Simulation summary

Ni1 S8 Zr4 [C2/m, no. 12], C_i^× defect, simulation box of 26 atoms
functional: DFT (r2SCAN)
electronic density of states near the Fermi level (within about 0.4 eV): 0.367 states/eV per atom

Cd2 Hg1 S2 Se1 [Cmc21, no. 36], (100) slab, 18.9 Å thick film
functional: DFT (r2SCAN)
E_surf: 0.40 J/m²

TaW7 [P-4m2], Ti substituting for Ta, 1 in 4
functional: DFT (r2SCAN)
ΔE_sub: -0.02 eV

BaPdTe [I41md]
functional: DFT (PBEsol)
mean atomic volume: 28.3 Å3/atom

Al4 As4 In1 P1 [Cm, no. 8]
functional: PET-OMAD-S+D3(BJ) (machine-learned potential)
remark: without LO-TO splitting
highest Γ-point phonon frequency: 424 1/cm

VMnAl2 [F-43m], (110) surface, 4.1 Å film
functional: DFT (r2SCAN)
remark: doubtful
magnetic moment per atom: 0.51 μ_B/atom

Al4 Cu1 Mo1 [I4/mmm, no. 139], In_Al defect, 1/16 substitution
functional: hybrid DFT (HSE06)
electronic density of states near the Fermi level (within about 0.4 eV): 0.147 states/eV per atom

NiCu2Sn4 [C2/m], (010) surface, 8.2 Å film
functional: hybrid DFT (HSE06)
theoretical band-gap energy: 0.00 eV

Ba4 Cu3 Zn1 [Pmm2, no. 25]
functional: DFT (PBEsol)
lattice parameter a: 4.504 angstrom
cell length b: 4.450 angstrom
length of lattice vector c: 12.84 angstrom
mass per unit volume: 5.196 g cm⁻³
mean nearest-neighbor separation: 2.895 angstrom
mean Cu–neighbor distance (2 nearest neighbors): 2.523 angstrom

Se3 Te5 V9 [P1, no. 1]
functional: DFT (PBEsol)
mean Te–neighbor distance (5 nearest neighbors): 2.712 angstrom

Bi1 La1 Y1 [I4/mmm, no. 139], (100) slab, 8.9 Å thick film
functional: DFT (r2SCAN)
E_surf: 0.88 J/m²

C2 Hf4 N3 Ti1 [Immm, no. 71], Cl_C defect, 1/6 substitution
functional: DFT (PBEsol)
ΔE_sub: 2.30 eV

Al5 Co5 Ni2 [C2, no. 5], Va_Co^× defect (next to 2 Al, 8 Co and 2 Ni), simulation box of 36 atoms
functional: DFT (PBEsol)
electronic density of states near the Fermi level (within about 0.4 eV): 0.965 states/eV per atom
spin polarization around the Fermi energy: -36.82 %
M_tot per cell: 13.97 Bohr magnetons
maximum spin magnetic moment on a single atom: 1.416 Bohr magnetons

Cr5 V4 [C2/m, no. 12]
functional: DFT (PBEsol)
formation energy per atom: -0.09 eV per atom

Ba2 Mn1 O6 U1 [Fm-3m, no. 225], Ta_U defect, 1/4 substitution
functional: SOGGA
M_tot per cell: 19 Bohr magnetons
maximum spin magnetic moment on a single atom: 4.078 Bohr magnetons

K2 Mg1 Sn1 Te4 [I-42m, no. 121], Va_Mg^× defect, supercell size: 32 atoms, reference: pure elements
functional: hybrid DFT (HSE06)
remark: doubtful: it includes the strain energy of another functional's geometry
defect formation energy: 4.04 eV

K4ZnCdPbSn [Cm]
functional: PET-OMAD-S (machine-learned potential)
polycrystalline transverse sound velocity: 1.455 km s⁻¹
elastic Debye temperature θD: 145.9 K

CdBiAsO5 [P-1]
functional: DFT-LDA
remark: doubtful: it includes the strain energy of another functional's geometry
formation energy per atom: -1.50 eV per atom

Fe1 Ru1 Sc1 Zr1 [F-43m, no. 216]
functional: DFT (r2SCAN)
remark: doubtful
electronic density of states near the Fermi level (within about 0.4 eV): 0.793 states/eV per atom

Al1 Cu1 Y1 [P-62m, no. 189], Va_Cu^× defect (next to 3 Al and 6 Y), simulation box of 27 atoms
functional: hybrid DFT (HSE06)
electronic density of states near the Fermi level (within about 0.4 eV): 0.473 states/eV per atom

Mo3 N4 Zr3 [R32, no. 155], vanadium at the zirconium position, 1/12 substitution
functional: DFT (r2SCAN)
electronic density of states near the Fermi level (within about 0.4 eV): 0.511 states/eV per atom

C1 Cr2 Si2 Y2 [C2/m, no. 12], (100) slab, 12.8 Å thick film
functional: DFT (PBEsol)
E_surf: 2.64 J/m²

Ni2 S1 Se2 Sn1 [C2/m, no. 12]
functional: SevenNet-l3i5 (machine-learned potential)
mean atomic volume: 19.6 Å3/atom

Hf1 S6 Sn2, 2D slab
functional: TM
electron affinity: 5.73 eV

TaNb2VC2 [P3m1], (11-20) surface, 9.2 Å film
functional: DFT (PBEsol)
work function φ: 3.50 eV

Cs2In2As2O [C2/m], (110) surface, 12.1 Å film
functional: DFT-LDA
remark: doubtful: it includes the strain energy of another functional's geometry
E_surf: 0.48 J/m²

Mg2LaSnGe [I4mm], (100) surface, 6.6 Å film
functional: hybrid DFT (HSE06)
remark: doubtful: it includes the strain energy of another functional's geometry
E_surf: 1.08 J/m²

Ge1 N1 Ti2 [R-3m, no. 166], Va_N^× defect, supercell size: 28 atoms, reference: pure elements
functional: DFT (PBEsol)
defect formation energy: 4.30 eV

Hf1 Ni4 P2 [P42/mnm, no. 136], (001) slab, 3.5 Å thick film
functional: DFT (PBEsol)
E_surf: 2.21 J/m²

Bi1 La1 Ni1 [F-43m, no. 216], (110) slab, 9.4 Å thick film
functional: BLYP
E_surf: 0.60 J/m²

Al5 Rh1 Y1 [P4/mmm, no. 123], Va_Al^× defect (12-fold site), simulation box of 56 atoms
functional: DFT (r2SCAN)
average outward relaxation of the first-neighbor shell around the defect: 0.006 angstrom
maximum atomic displacement in the host lattice: 0.039 angstrom

Cd3 Hg4 Te8 Zn1 [Cm, no. 8]
functional: Stillinger-Weber (force field)
Hill shear modulus: 17.23 GPa
E_VRH: 45.70 GPa
maximum phonon frequency at Γ (simulation cell): 252.4 1/cm
CdHgTe2–ZnHgTe2 mixing energy (P3m1 endmembers as reference): 1.945 meV atom⁻¹
νH: 0.326
polycrystalline longitudinal sound velocity: 3.094 km s⁻¹